Formula; Symmetry; System; Theory; Lowest optical phonon at the zone centre (negative if imaginary) [cm⁻¹]
Ga2AlSb3; I-4m2; -3% equibiaxial strain in (001); MACE-MPA-0 (machine-learned potential); 54.10
hcp Cu; -; -1.2% equibiaxial strain in (11-20); GGA-PBEsol; 112.8